First-principles data

r2SCAN gives a Cd substitutional on Ca in hexagonal CaPt$_2$In in P6$_3$/mmc, #194 (1 in 8) a lattice parameter a of 4.556 Å, a length of lattice vector c of 8.939 Å, a mean dopant–neighbour distance over the 8 closest atoms of 2.949 Å and a change in cell volume per atom of -1.117 %. r2SCAN+rVV10 predicts that the (001) face of tetragonal LuPO$_4$ in I4$_1$/a, #88 (8.2 Å film) has an IP of 7.62 eV. MACE-MPA-0 (machine-learned potential) predicts that a Bi substitutional on Al (site 4 of 7) in monoclinic MoAl$_4$ in Cm, #8 (1 in 24) has a ΔE$_{sub}$ of 1.64 eV. PET-OMAD-S (machine-learned potential) predicts that a Zr substitutional on Al (site 1 of 2) in D022 VAl$_3$ (1 in 27) has a ΔE$_{sub}$ of 0.49 eV. HSEsol predicts that orthorhombic WMn$_2$Si in Cmmm, #65 has a c$_{44}$ of 195.3 GPa, a ν (Hill average) of 0.245, a polycrystalline longitudinal sound velocity of 7.053 km/s, an isotropic aggregate V$_S$ of 4.096 km/s and a Debye temperature from elastic constants of 598.2 K. HSE06 predicts that a Sb substitutional on Mg in cubic perovskite RbMgCl$_3$ (1 in 7) (remark: doubtful: the run may have ended in a false, metastable or unconverged electronic or spin state) has a calculated max. energy gap near E$_F$ of 3.792 eV, a calculated energy gap between occupied and unoccupied states of 0.000 eV and a largest local spin magnetic moment μ$_{spin}$ of 0.449 μB. HSE06 gives monoclinic Ti$_2$BiSb in P2$_1$, #4 a calculated band gap of 0.00 eV. PBEsol gives a neutral In vacancy defect (site 6 of 6) in monoclinic In$_6$GaAs$_5$Sb$_2$ in Cm, #8 (42-atom cell) a mean outward relaxation of the nearest neighbours around the defect of -0.558 Å and a largest atomic shift in the host crystal of 0.605 Å. PBEsol predicts that a Zr substitutional on Sc (next to 3 La and 9 Sc) in rhombohedral La$_2$Sc$_3$ in R-3m, #166 (1 in 21) has a DOS near E$_F$ (about ±0.4 eV) of 1.344 states/eV per atom. r2SCAN gives an Au substitutional on Cu in monoclinic La$_2$Cu$_2$Ga in C2/m, #12 (1 in 14) a lattice parameter a of 7.052 Å, a unit-cell parameter b of 9.185 Å, a length of lattice vector c of 4.350 Å, a mean dopant–neighbour distance over the 10 closest atoms of 3.023 Å and a change in cell volume per atom of 1.101 %. LDA predicts that a neutral S vacancy defect (site 1 of 2) in trigonal Zr$_3$S$_4$Se$_2$ in P-3m1, #164 (36-atom cell) (remark: doubtful: the moment doesn't fit the electron count, so bands are partly filled on this k-mesh) has a net μ$_{spin}$ per cell of 1.517 μB and a largest local spin magnetic moment μ$_{spin}$ of 0.420 μB. PBEsol gives a neutral Bi-on-Ag antisite (site 2 of 3) in tetragonal Ba$_2$Ag$_4$Sn$_3$Bi in P-4m2, #115 (30-atom cell, from the pure elements) (remark: doubtful) an energy of formation of 0.05 eV.